[r2SCAN+rVV10] Ca3YAu4 (Im-3m), neutral O interstitial, 32-atom cell, from the pure elements: formation enthalpy = -3.59 eV